DFT results

Zr3O2 (R-3c) | DFT-r2SCAN | shear modulus 109 GPa | Young's modulus 275 GPa
Sn2AsTe (No. 166) | r2SCAN+rVV10 | shear modulus 22 GPa | Young's modulus 58 GPa
SrOs2O6 (No. 162) | DFT-r2SCAN | shear modulus 41 GPa | Young's modulus 110 GPa
Hf4AsN4Br2 (No. 166) | r2SCAN+rVV10 | shear modulus 32 GPa | Young's modulus 84 GPa
Li2AcAlS4 (No. 152) | DFT-r2SCAN | shear modulus 28 GPa | Young's modulus 71 GPa
gallium(III) telluride (No. 44) | r2SCAN+rVV10 | shear modulus 19 GPa | Young's modulus 47 GPa
hexagonal barium titanate | DFT-r2SCAN | shear modulus 85 GPa | Young's modulus 216 GPa [lab value: BaTiO3 (P4mm): shear modulus = 37 GPa (298 K), Young's modulus = 118 GPa (298 K, commercial ceramic)]
V3Co2SiO (No. 227) | DFT-r2SCAN | shear modulus 154 GPa | Young's modulus 384 GPa